Calculated properties

At the DFT-r2SCAN level, KZn2BO3F2 (R32) shows a ΔHf of -2.3 eV/atom.